Task: estimate the BEEF-vdW result for Mo2PtCu intermetallic in Pmm2, No. 25.
Answer: density of states within about 0.2 eV of the Fermi level 0.627 states/eV per atom and mean Fermi velocity 3.765 10⁵ m/s

Task: estimate the rVV10 result for Hf2SSe2Te in P3m1, No. 156.
Answer: density of states within about 0.2 eV of the Fermi level 0.230 states/eV per atom